AgCu2TaSe4 (P-42m), F on Se's site, in the growth that favours it most / r²SCAN+rVV10 with HSE06 band edges / formation energy with Fermi level at valence band top (charge +1) 1.43 eV / formation energy with Fermi level at valence band top (charge 0) 2.89 eV / formation energy with Fermi level at valence band top (charge -1) 4.50 eV